DFT results

At the transition-state theory on r2SCAN+rVV10 (no better than guessing on published processes) level, the initial uptake of RuO4 after the inhibitor butanal (100 Pa; a layer with a one-molecule gap in each cell wherever it stays) on bare ruthenium(0001) versus amorphous SiO2, OH coverage 4.1 nm⁻² (partial pressure of the precursor: 10 Pa) (remark: this method missed its lab check on sticking probabilities; first steps on ideal surfaces, not a film's selectivity; one patch of a glass that a learned potential made; the limits are for a further step that takes 1 s or no time; the slab has a lower form; this approach missed its lab check on selectivity; uptake on Ru(0001) may be too high) shows a lower limit of log_10[R_uptake(Ru(0001))/R_uptake(SiO2)] at 150 °C of 11.3, a lower limit of log_10[R_uptake(Ru(0001))/R_uptake(SiO2)] at 250 °C of 10.0, a lower limit of log_10[R_uptake(Ru(0001))/R_uptake(SiO2)] at 350 °C of 9.1, a log10(uptake rate on Ru(0001) / uptake rate on SiO2) at 150 °C, upper limit of 23.4, a log10(uptake rate on Ru(0001) / uptake rate on SiO2) at 250 °C, upper limit of 22.0 and a log10(uptake rate on Ru(0001) / uptake rate on SiO2) at 350 °C, upper limit of 21.1.